Simulation summary

Ge3N4, (0001)-oriented slab, thickness ≈ 8 Å, P substituted for the outermost N by DFT (PBEsol) => electron affinity χ 4.83 eV
CaAl2PbSi (11-20) (P3m1, trigonal), 6.5 Å thick film by DFT (PBEsol) => electron affinity χ 3.94 eV
InGaSe2 (R3m, rhombohedral), 2D sheet, number of layers: 2 by TPSS (remark: doubtful) => electron affinity χ 4.62 eV
MgO (Fm-3m), (110) surface, 16.4 Å film by DFT (r2SCAN) => electron affinity χ 2.08 eV; vs measured: MgO (Fm-3m): electron affinity = 1.2 eV
MgS (P63mc), (10-10) surface, 6.9 Å film by DFT (r2SCAN) => electron affinity χ 2.78 eV
Sn2PtS3Se3 (Cm, monoclinic), 2D sheet, number of layers: 2 by HSE06@PBE (remark: doubtful) => electron affinity χ 4.45 eV
2H-SiC (10-10) (P6_3mc, hexagonal), 10.6 Å thick hydrogen-passivated film by DFT (PBEsol) => electron affinity χ 2.33 eV
tetragonal WO3 (100) (P4/ncc, tetragonal), 7.9 Å thick film by DFT (PBEsol) => electron affinity χ 6.92 eV; vs measured: WO3 (P21/c): electron affinity = 6.4 eV
CdInAlO4 (R3m), (11-20) surface, 5.0 Å film by DFT (PBEsol) => electron affinity χ 4.70 eV
AuYS2 (11-20) (P3m1, trigonal), 8.8 Å thick film by DFT (r2SCAN) => electron affinity χ 3.38 eV
CuPt-ordered InAlP2 (11-20) (R3m, rhombohedral), 4.0 Å thick film by HSE06@PBE => electron affinity χ 3.40 eV
CuPt-type InGaAs2 (11-20), 8.4 Å thick film by DFT (PBE) => electron affinity χ 4.01 eV